First-principles data

SnS (space group Pnma) / vdW-DF-cx / formation energy -0.52 eV per atom; vs expt.: formation enthalpy = -105 kJ/mol
triclinic Rb2 S2 Se1 Si1 (space group P$\bar{1}$) / r²SCAN+rVV10 / formation energy -1.26 eV per atom
rhombohedral C1 Y5 (space group R$\bar{3}$m) / r²SCAN / formation energy -0.18 eV per atom
triclinic La2 Pb3 (space group P$\bar{1}$) / r²SCAN / formation energy -0.72 eV per atom
orthorhombic Al2 Ge1 Mg1 N4 (space group Pmn2$_{1}$) / r²SCAN+rVV10 / formation energy -1.23 eV per atom
TaNbC2 (space group R-3m) / r²SCAN+rVV10 / formation energy -0.70 eV per atom
hexagonal B1 Ni3 Sr1 (space group P6/mmm) / r²SCAN / formation energy -0.06 eV per atom
RbTaO3 (space group Pm-3m) / r²SCAN / formation energy -2.84 eV per atom
orthorhombic Ca1 O5 Ti2 (space group Pmmn) / PBEsol / formation energy -3.18 eV per atom
orthorhombic Bi2 O1 Sr3 (space group Cmcm) / r²SCAN / formation energy -1.64 eV per atom
scheelite-type barium molybdate(VI) / HSEsol / formation energy -2.61 eV per atom; vs expt.: formation enthalpy = -370 kcal/mol (298 K)
monoclinic Ca5 Sb2 Te2 (space group C2/m) / r²SCAN+rVV10 / formation energy -1.37 eV per atom